Calculated properties

At the RPBE//rev-vdW-DF2 level, SiCl$_4$* dissociation into SiCl$_3$* and Cl* on Si-terminated CoSi$_2$(111) with 5.4 preadsorbed Co atoms per nm² (slab area 1.12 × 10⁻¹⁴ cm² per cell) (remark: the program warned about an electronic state; the saddle is mainly another motion than the bond's breaking) shows an energy of the transition state relative to the gas-phase reactant of 0.43 eV.
At the r²SCAN+rVV10 level, the reaction In-O + CH3OH → In-OCH3 + H-O of one molecule with one In-O bond in In$_2$O$_3$ (amorphous) (for one 2.16 Å In–O linkage taken as typical, its attacked In having 6 bonds to O and its outgoing O bridging 4 In at 100°, 110° and 127° to the linkage) (remark: a learned potential made the glass; other bonds change too; the molecule falls apart with no barrier; includes a lasting rearrangement of the glass) shows a zero-point correction to the reaction energy (from the free gas and the empty glass) of 0.14 eV.
According to rev-vdW-DF2//r²SCAN+rVV10, the reaction CH3* + H* → CH4(g) (recombinative desorption) at facing atoms of two dimer rows (Si-CH3 and Ge-H) on Si(001)-(2×1) reconstructed surface with no other adsorbates (simulation box cross-sectional area: 2.36 nm2) (remark: not checked against measurements; a bare dimer is flat rather than buckled in some state; a structure isn't fully relaxed; includes a rearrangement after desorption) has a desorption energy of the gaseous product of -0.70 eV.
According to one-shot HSE06 on r²SCAN+rVV10 orbitals and geometries, a substrate-free ZrO$_2$ film 8 cation layers thick, cut parallel to the (101) plane of the monoclinic P21/c crystal (42 Å² surface cell, 3 H$_2$O added to each of the top and bottom faces) (remark: the same calculation in r2SCAN+rVV10 missed its lab check) has a surface energy (mean of both faces, relative to the crystal and free H2O at 0 K) of 0.04 J/m2 and an energy change from the bare film (per H2O taken up, negative if favorable) of -1.323 eV.